First-principles data

Task: estimate the rev-vdW-DF2 result for CdI2-type iron dibromide (fixed CoBr$_2$ cell).
Answer: density of states within about 0.2 eV of the Fermi level 0.942 states/eV per atom, mean Fermi velocity 1.231 10⁵ m/s, spin polarisation near the Fermi level -100 % and largest spin moment on one atom 3.450 μB
When unstrained FeBr2 (hexagonal, P-3m1) is measured, the ordered moment is 4.4 μB (for Fe, neutron diffraction).

Q: What does r²SCAN give for Zn$_2$IrLi (#225)?
A: The density of states within about 0.2 eV of the Fermi level is 0.264 states/eV per atom and the mean Fermi velocity is 9.485 10⁵ m/s.